the reaction Ru(CH2CHCHCH2)* + O* → Ru(CH2CHCHCH)* + OH* on Ru(0001) by optB88-vdW//rev-vdW-DF2 (remark: the same calculation in rev-vdW-DF2 missed its lab check) → reaction barrier referenced to the separately adsorbed reactants 1.54 eV